Cs$_3$BaPb$_2$Cl$_9$ (space group P$\bar{3}$m1) by r²SCAN with spin–orbit coupling -> band gap E$_g$ including spin-orbit coupling (r2SCAN) 2.75 eV
Fe(NH$_3$)$_2$PO$_4$ (space group Pnma) by r²SCAN+U -> N–H nearest-neighbor distance 1.02 Å, P–O nearest-neighbor distance 1.54 Å, Fe–O nearest-neighbor distance 1.98 Å
ordered Sr$_{0.5}$Ca$_{0.5}$MgBi$_2$ (space group I4mm) by r²SCAN+rVV10 (remark: metallic, and in good metals electrons carry most of the heat) -> Pugh ratio (K/G) 1.46, v$_l$ 3.20 km/s, shear wave velocity 1.91 km/s, mean sound speed 2.12 km/s, θ$_{Debye}$ 202 K, κ$_{min}$ 0.40 W/(m K)
Hf$_2$Pd$_9$Te (space group P4/mmm) by r²SCAN -> ΔH$_f$ -0.66 eV atom⁻¹